{"compound": "barium metaniobate (BaNb2O6)", "space_group": "P-31m", "system": "(10-12) slab", "method": "r2SCAN meta-GGA", "surface energy [J m⁻²]": 0.65}
{"compound": "Zn3Pt", "space_group": "Pm-3m", "system": "(2 1 1) slab", "method": "r2SCAN meta-GGA", "workfunction [eV]": 4.52}
{"compound": "ordered Mg0.5Cd0.5Se", "space_group": "P-4m2", "system": "(1 1 2) slab", "method": "r2SCAN meta-GGA", "IP [eV]": 6.28}
{"compound": "reidite (ZrSiO4)", "space_group": "I41/a", "system": "interstitial Ag", "method": "r2SCAN, against HSE06's band edges", "donor level below the CBM [eV]": 1.00, "acceptor charge transition level referenced to the VBM [eV]": 5.21, "trap depth of the deepest defect level, relative to the nearest band edge [eV]": 1.90}
{"compound": "BiYO", "space_group": "P4/nmm", "method": "r2SCAN+rVV10", "formation energy from the elements [eV per atom]": -2.38}
{"compound": "PtSe4", "space_group": "P21/c", "method": "rev-vdW-DF2", "mean atomic volume [Å³ per atom]": 22.4}
{"compound": "W7Hf", "space_group": "Im-3m", "method": "DFT (PBEsol)", "incompressibility [GPa]": 291}
{"compound": "CrVP", "space_group": "P-62m", "method": "DFT (PBEsol)", "density ρ [g/cm^3]": 6.39, "formation energy with respect to competing phases [meV/atom]": -51, "DOS at the Fermi level [per eV per atom]": 0.90}
{"compound": "Al5Cu3Ni4MnTi", "space_group": "R3m", "system": "(11-20) slab", "method": "r2SCAN meta-GGA", "remark": "on (11−20), N next to Ti, H to Ni and Ti", "r2SCAN E_act for NH3_ads dissociation [eV]": 0.90, "transition-state energy ETS for dissociative adsorption of NH3 (r²SCAN) [eV]": -0.51}
{"compound": "Fe3MnSi4", "space_group": "R3", "method": "r2SCAN meta-GGA", "density ρ [g/cm^3]": 6.25, "formation energy with respect to competing phases [meV/atom]": 24, "cohesive energy of the solid [eV per atom]": 4.77, "DOS at the Fermi level [per eV per atom]": 0.53}
{"compound": "simple hexagonal elemental tin", "expt.": "Sn (I41/amd): cohesive energy = 303 kJ/mol (atomisation enthalpy); Sn (white, tetragonal, I41/amd): density = 7.31 g/cm³ (298 K)", "method": "r2SCAN+rVV10", "density ρ [g/cm^3]": 7.29, "formation energy with respect to competing phases [meV/atom]": 79, "cohesive energy of the solid [eV per atom]": 3.39, "DOS at the Fermi level [per eV per atom]": 0.46}
{"compound": "Sc8Rb3S12", "space_group": "P-3m1", "method": "r2SCAN meta-GGA", "formation energy from the elements [eV per atom]": -2.08}